Formula; System; Functional; Remark; Result
SiCl4 on AlN(0001), top Al atoms three-quarters NH2-terminated and one-quarter NH3-terminated; 1.00 intact molecules per nm²; RPA+rSE@PBEsol//r2SCAN+rVV10; "not checked against measurements; the slab has an unscreened polarization field; at best metastable, as a reacted form is lower in r2SCAN+rVV10"; electronic adsorption energy ΔE_ads, exothermic negative -0.35 eV
clean (100)-oriented TiN surface; "reaction [C4H10O3P]* + Ru(tmm)(CO)3 → [C4H10O3P]Ru(tmm)(CO)2* + CO (Ru(tmm)(CO)3 = tricarbonyl(trimethylenemethane)ruthenium) at a full inhibitor layer of butylphosphonic acid (bound by BuPO3H2 → PC4H10O3* + ½ H2; 5.6 per nm²), 1.78 nm² supercell"; optB88-vdW//r2SCAN+rVV10; "not checked against measurements; from a constrained structure, not a true saddle"; saddle-point energy relative to the isolated reactants 8.85 eV
iron cluster containing 4 atoms, supported on tungsten(110); lowest-energy structure found, unreacted with the surface; r2SCAN+rVV10; this method missed its lab check; "energy per atom to break the cluster up completely into isolated adatoms on the surface 0.20 eV; energy required to detach a single atom from the cluster onto the bare surface as an isolated adatom 0.28 eV; energy per metal atom referenced to the bulk phase of the metal 0.18 eV; per-atom atomization energy of the supported cluster, to free atoms and the bare surface 4.70 eV; reaction energy for dissociation into adsorbed fragments of 2 and 2 atoms 0.37 eV"
an antiparallel bilayer of SnSe2 in AbC CbA stacking; under a vertical pressure of 1 GPa, sites lettered from the bottom, anions in capitals; HSE06-D3(BJ) on r2SCAN+rVV10 geometries; "not checked against measurements; sensitive to the layer spacing, which this method didn't relax"; relative energy (enthalpy) vs. AbC AcB stacking 208.58 meV per unit cell